First-principles data

With r2SCAN+SOC, we obtain for tetragonal Al3NbPt12 [No. 123] a DOS near E_F (about ±0.4 eV) of 0.438 states/eV per atom. With r2SCAN+D4, we obtain for tetragonal CdS4SeZn4(100) surface [No. 119] (3.9 Å slab) a calculated electronic band gap of 2.79 eV. Calculations on Se substituting for P in SrFe2P4 [I4/mmm] (1 in 16) with HSE yield a DOS near E_F (about ±0.4 eV) of 0.367 states/eV per atom. With r²SCAN, we obtain for the point defect Si_Sb (8-fold site) in orthorhombic CaSb2Zn2 [No. 38] (1 out of 12) a DOS near E_F (about ±0.4 eV) of 0.203 states/eV per atom. With GGA-PBEsol, we obtain for orthorhombic LiNa3S4 [No. 21] a relative permittivity ε_r (electronic contribution, averaged over directions) of 3.385 and a polarization-averaged long-wavelength refractive index of 1.840. Calculations on BaSrCd2Hg2 [Imm2] with AM05 (remark: doubtful: it includes the strain energy of another functional's geometry) yield an energy relative to the composition-weighted average of BaSrHg4 and BaSrCd4 in their F-43m forms of -14.48 meV per atom. Calculations on monoclinic CdCu2GeSTe3(010) surface [No. 8] (12.7 Å slab) with BEEF-vdW yield an electron affinity of 4.71 eV. With r²SCAN, we obtain for trigonal CdCl6SbTl(11-20) surface [No. 149] (13.7 Å slab) a ⟨d_NN⟩ of 2.572 Å, a slab thickness between the outermost nuclei of 12.51 Å and a shortest interatomic contact of 2.407 Å. Calculations on the point defect Li_i⁰ in argyrodite BrLi6O5P (supercell of 52 atoms) with r²SCAN yield a largest displacement of a host atom of 0.131 Å. With GGA-PBEsol, we obtain for Bi substituting for Sn (site 1 of 3) in Ba2Ir3AgSn4 [C222] (1 in 12) a DOS near E_F (about ±0.4 eV) of 0.666 states/eV per atom. Calculations on the point defect Mn_W (site 1 of 2) in orthorhombic Al2Mo3W3 [No. 25] (1 out of 12) with r²SCAN yield an a of 4.918 Å, a b-axis length of 4.983 Å, a unit-cell parameter c of 4.928 Å, an average of the 14 shortest interatomic distances from the doping site of 2.855 Å and a change in average atomic volume of -1.002 %. With r²SCAN, we obtain for the point defect V_Sr⁰ in orthorhombic BiRh4Sb3Sr2 [No. 21] (supercell of 30 atoms) an average nearest-neighbor outward relaxation at the defect site of -0.013 Å and a largest displacement of a host atom of 0.105 Å. Calculations on the point defect Ga_Ge in trigonal GeSi9Sn2 [No. 156] (1 out of 4) with GGA-PBEsol yield a DOS near E_F (about ±0.4 eV) of 0.122 states/eV per atom. With OFR2, we obtain for the point defect Sn_Sb in trigonal La6RhSb2 [No. 157] (1 out of 6) a DOS near E_F (about ±0.4 eV) of 1.197 states/eV per atom. Calculations on tetragonal RhTi2(001) surface [No. 139] (19.4 Å slab) with r2SCAN+D3(BJ)-ATM yield a work function φ of 4.20 eV. With r²SCAN, we obtain for monoclinic O3TiW(001) surface [No. 12] (13.3 Å slab) a calculated electronic band gap of 0.00 eV. Calculations on monoclinic CrMo4V8(100) surface [No. 12] (8.5 Å slab) with r²SCAN yield a DOS near E_F (about ±0.2 eV) of 0.975 states/eV per atom. Calculations on orthorhombic Pd5Ti2Zr [No. 44] with GGA-PBEsol yield a volume of 15.8 Å3/atom. With r²SCAN, we obtain for orthorhombic Cu2GaNi3(100) surface [No. 65] (11.0 Å slab) a surface formation energy of 2.03 J/m2. Calculations on the point defect V_Ag⁰ (site 2 of 2) in tetragonal Ag3Sn [No. 139] (Ag-rich environment, 32 atoms per supercell) with MACE-MPA-0 (machine-learned potential) yield an E_form of 0.37 eV. Calculations on orthorhombic strontium orthogermanate [No. 70] with HSE yield an E_form of -2.62 eV per atom. With HSE, we obtain for tetragonal CHf4N(110) surface [No. 109] (10.7 Å slab) (remark: doubtful: it includes the strain energy of another functional's geometry) a surface formation energy of 2.70 J/m2. With r²SCAN, we obtain for the point defect Pb_As in tetragonal As2Pd7Te2Zn [No. 139] (1 out of 4) an a of 3.934 Å, a unit-cell parameter c of 29.77 Å, an average of the 5 shortest interatomic distances from the doping site of 2.709 Å and a change in average atomic volume of 1.837 %. With r²SCAN, we obtain for triclinic GaGe10Si6Sn7 [No. 1] (widely separated impurity pair) (remark: doubtful: the cells may differ in a second way, such as a distortion that only some of them made, so their differences needn't come from the stated change) a pair interaction energy (negative = attractive) of 0.176 eV. Calculations on tetragonal AuHfNb(100) surface [No. 129] (3.4 Å slab) with GGA-PBEsol yield a calculated electronic band gap of 0.00 eV. Calculations on tetragonal Al2MnPdPt2Ti2 [No. 115] with HSE yield a DOS near E_F (about ±0.4 eV) of 0.339 states/eV per atom. With HSE, we obtain for orthorhombic AgCu3Ru2(010) surface [No. 38] (7.5 Å slab) (remark: doubtful: it includes the strain energy of another functional's geometry) a surface formation energy of 1.30 J/m2. With r²SCAN, we obtain for the point defect Te_I (3-fold site) in monoclinic BeI3Rb [No. 12] (1 out of 18) a total spin moment per cell of 1 μB and a largest atomic spin magnetic moment of 0.376 μB. With HSE, we obtain for a (100) film of ScAlGe (about 8 Å thick (on the ordered crystal's own axes), with Ga for the outermost Al) a work function φ of 3.15 eV. With optPBE-vdW, we obtain for a neutral O interstitial in Ir4Zn3Si [I4/mmm] (32-atom cell) a DOS near E_F (about ±0.4 eV) of 0.337 states/eV per atom. Calculations on tetragonal Cu2Ge2Np [No. 139] with r²SCAN yield a DOS near E_F (about ±0.4 eV) of 0.678 states/eV per atom, a spin polarisation near the Fermi level of 65.48 % and a largest atomic spin magnetic moment of 3.698 μB. Experimentally, it has an ordered moment of 1.2 μB (ThCr2Si2 type, for Np). Calculations on Ba4Zn [I4/m] with r²SCAN yield an a of 10.99 Å, a unit-cell parameter c of 4.214 Å, a density ρ of 4.009 g/cm3, a ⟨d_NN⟩ of 3.500 Å and an average nearest-neighbor distance around Zn (CN = 8) of 3.500 Å.